Computed values

## HgZnSeTe (Pmn21)
MACE-MPA-0 (machine-learned potential) results
bulk modulus: 41 GPa

## hexagonal tungsten disilicide (P6₂22, No. 180)
DFT (r2SCAN) results
bulk modulus: 238 GPa
experimental value: WSi2 (I4/mmm): bulk modulus 222 GPa

## Fe1 Ga1 Mn1 Mo1 (F4̄3m, No. 216)
DFT-PBEsol results
bulk modulus: 257 GPa

## Co3 Ir1 Nb4 Pb4 (P4̄3m, No. 215)
DFT-PBEsol results
bulk modulus: 162 GPa

## Pd2 Pt8 Rh1 (C2/m, No. 12)
DFT-PBEsol results
bulk modulus: 274 GPa

## Cs2AuAs (Cmcm)
hybrid DFT (HSE06) results
bulk modulus: 17 GPa

## ordered PbS₀.₇₅Se₀.₂₅ (P2₁/m, No. 11)
DFT-PBEsol results
bulk modulus: 58 GPa

## ordered Cu₂CdSiTe₃.₅Se₀.₅ (P1, No. 1)
PET-MAD-S 1.6 (machine-learned potential) results
bulk modulus: 50 GPa

## YHOS (P21/m)
DFT (r2SCAN) results
bulk modulus: 75 GPa

## Bi1 Sc2 Se1 (C2/m, No. 12)
PET-MAD-S 1.6 (machine-learned potential) results
bulk modulus: 63 GPa

## Ge3 Si3 Sn1 (R3m, No. 160)
DFT (r2SCAN) results
bulk modulus: 74 GPa

## Fe1 Mn1 Ni1 Pd1 (P3m1, No. 156)
MACE-MPA-0 (machine-learned potential) results
bulk modulus: 115 GPa

## ordered LaGa₀.₅Al₂.₅ (Amm2, No. 38)
DFT-PBEsol results
bulk modulus: 68 GPa

## ordered BaMgAl₀.₂₅Ga₀.₇₅ (I4mm, No. 107)
PET-OMAD-S (machine-learned potential) results
bulk modulus: 24 GPa

## Co6 Ge4 Sc1 Si2 (P6/mmm, No. 191)
PET-OMat-S (machine-learned potential) results
bulk modulus: 169 GPa

## SrCa2Zn5Ga4 (C2)
DFT-PBEsol results
bulk modulus: 60 GPa

## Ag1 Cs1 F6 Pb1 (P312, No. 149)
DFT-PBEsol results
bulk modulus: 20 GPa

## Ge2 Pb1 Se8 Sr3 (C2, No. 5)
PET-OMAD-S (machine-learned potential) results
bulk modulus: 31 GPa

## NbRh4Al5 (P4/mmm)
DFT-PBEsol results
bulk modulus: 196 GPa

## Au8Ge (I4/mmm)
DFT-PBEsol results
bulk modulus: 157 GPa

## Ba2RhAgN (P4/mmm)
PET-OMat-S (machine-learned potential) results
bulk modulus: 53 GPa

## Al6 Co1 Cu3 Ni2 (Cmmm, No. 65)
MACE-MPA-0 (machine-learned potential) results
bulk modulus: 152 GPa

## Rb2CdZn2S4 (C2/m)
DFT-PBEsol results
bulk modulus: 35 GPa

## Ag1 Al3 Ni2 (P3m1, No. 156)
DFT-PBEsol results
bulk modulus: 129 GPa

## Ni2 Pd1 Zn3 (P4/mmm, No. 123)
DFT-PBEsol results
bulk modulus: 171 GPa

## Ag1 Au1 Mg1 Ti1 (F4̄3m, No. 216)
DFT-PBEsol results
bulk modulus: 118 GPa

## AgAu3Sn4Sb4 (P-43m)
MACE-MPA-0 (machine-learned potential) results
bulk modulus: 61 GPa

## Al1 Pt2 Y1 (R3̄m, No. 166)
SevenNet-l3i5 (machine-learned potential) results
bulk modulus: 114 GPa

## La2 Pd2 Rh1 Sn3 Y1 (Amm2, No. 38)
MACE-MPA-0 (machine-learned potential) results
bulk modulus: 82 GPa

## Co1 Ga1 Ge1 (Pnma, No. 62)
DFT-PBEsol results
bulk modulus: 118 GPa

## Ba2 O2 Sc2 Te3 (C2/m, No. 12)
SevenNet-0 (machine-learned potential) results
bulk modulus: 34 GPa

## Fe2 Mn1 Ni2 Pt1 (P4mm, No. 99)
DFT-PBEsol results
remark: not the ground state
bulk modulus: 189 GPa